hydroxylated monoclinic HfO2(001), with 7.6 bridging OH per nm², then modified (OH replaced by Cl: 0.9 per nm²), recoil ejection of HfCl from the surface, kick along the outward normal to the group HfCl as a whole with ligands that it shared with its neighbours, which has 5 Hf-O and 1 Cl-Hf bonds to the surface and whose Hf lies 1.80 Å below the highest atom, 1.06 nm² cell at 0 K; DFT-r2SCAN; mean Bader charge of the O bonded to it (before the kick) -1.31 e